Simulation summary

Formula  Space group  Theory  Bader partial charge averaged over Al sites [e]  Bader partial charge averaged over Cl sites [e]
AlCl4 (aluminum chloride)  #12  r2SCAN+rVV10  2.48  -0.62